Computed values

* amorphous InGaZnO4 of low density (4.75 g/cm³), Zn atom (bonded to 4 O; 3.52 Å from the defect) at an O vacancy (charge +2; the missing O was bonded to 1 In, 1 Ga and 1 Zn; nearest metals Zn at 1.7 Å, In at 2.3 Å, Ga at 2.3 Å, Ga at 3.3 Å and Zn at 3.5 Å): LAK on r2SCAN geometries (remark: such values missed their lab check; a learned potential made the glass) ⁶⁷Zn C_Q -31.5 MHz